DFT results

hexagonal Laves phase NbFe2 by PBEsol (remark: doubtful) => lattice constant a 4.716 Å, lattice constant c 7.755 Å, density 9.098 g/cm³, mean distance to the nearest neighbour 2.466 Å, shortest distance between two atoms 2.299 Å; vs experiment: a = 4.838, c = 7.885 Å (C14 Laves, powder XRD)
gamma′-Ni3Al (Pm-3m) by PBEsol => lattice constant a 3.524 Å, density 7.708 g/cm³, mean distance to the nearest neighbour 2.492 Å, shortest distance between two atoms 2.492 Å; vs experiment: a = 3.56 Å (L12, no ternary addition), density = 7.5 g/cm³
ordered Ge0.25Si0.75O2 (Cmmm, No. 65) by PBE => lattice constant a 6.051 Å, lattice constant b 6.103 Å, lattice constant c 5.495 Å
fcc Ru, Ir_{Ru} center, 1 in 27 by PBEsol => lattice constant a 3.770 Å, mean distance from the doped site to its 12 nearest neighbours 2.674 Å, change in volume per atom 0.179 %